We ran RPBE on rescaled r2SCAN geometries on a freestanding 0.62 nm (110) film of CoSi (cobalt silicide) (P2<sub>1</sub>3, cubic) (12 atomic layers, both faces Si-terminated and cut 0.58 Å above the next Co/Si layer, with 3.7 N atoms/nm² adsorbed in an ordered layer on the top face, 300 K, current along [1-10]) (remark: not checked against measurements; functionals differ widely on its moments) and found that its ballistic electrical conductance per unit transverse length is 2.32 G₀/nm, its conductance per unit cross-section in the ballistic limit is 0.286 ×10¹⁵ S/m², its Sharvin conductance per unit area relative to the bulk value is 3.78, its conductivity ratio σ/σ<sub>bulk</sub> assuming equal, constant relaxation times is 3.95, its majority-spin fraction of the ballistic conductance is 55 % and its G<sub>bal</sub>/G<sub>bal</sub>,clean along the same crystal direction is 0.837.